Calculated properties

formula; space group; method; result
rhombohedral Ti8O2N3; R-3m, no. 166; r2SCAN; magnetic moment 0.00 μB/atom
monoclinic NaBaBO3; C2/m, no. 12; the Bethe-Salpeter equation for an X-ray absorption spectrum (on r²SCAN's bands); cross-section at the first peak of the B K edge by the Bethe-Salpeter equation 7.20 Mb
rhombohedral C60 polymer (C); -; r²SCAN+rVV10; "free path beyond which half of the heat is carried at 300 K by the Boltzmann equation in r2SCAN 824.1 nm; mean lattice thermal conductivity with one isotope of each element at 300 K by the Boltzmann equation in r2SCAN 145.66 W/(m K); share of the heat-carrying phonons' scattering that is by four-phonon collisions at 300 K by the Boltzmann equation in r2SCAN 1.2 %; rise in the lattice thermal conductivity in r2SCAN with dispersion forces at 300 K with one isotope of each element 1.58 %"
La4P3S; Cmmm; phonons alone in r²SCAN, at 300 K; "mean free path of electrons at 300 K in r2SCAN, with any correction for spin-orbit coupling 13.3 nm; phonon-limited resistivity at 300 K in r2SCAN, with any correction for spin-orbit coupling 22.54 μΩ cm"
tetragonal AgAl3As2Te2; P-4m2, no. 115; HSE06; volume 26.6 Å³/atom
cubic Tb6ErTe8; Fm-3m, no. 225; r2SCAN; bulk modulus 58 GPa
Nd2BiO2; I4/mmm; r2SCAN; "least plasma energy over polarisations 0.21 eV; ratio of the second-greatest to the greatest of the three principal plasma energies 1; share of sunlight that a flat surface absorbs 49 %; transmittance of daylight through a film 10 nm thick 94 %; plasmonic quality −ε1/ε2 at 633 nm 0.00; reflectance at 633 nm 57 %"
rhombohedral La2GeCl2; R-3m, no. 166; r²SCAN+rVV10; "shear modulus 16 GPa; Young's modulus 39 GPa"
Pb3Bi2Po2S4; R-3m; r²SCAN+rVV10; magnetic moment 0.00 μB/atom
rhombohedral Mg3MoO6; R3, no. 146; r2SCAN; bulk modulus 150 GPa
tetragonal Nb5Si3; I4/mcm, no. 140; r2SCAN; magnetic moment 0.00 μB/atom
monoclinic Fe5Rh4Ge; C2/m, no. 12; r2SCAN; volume 13.1 Å³/atom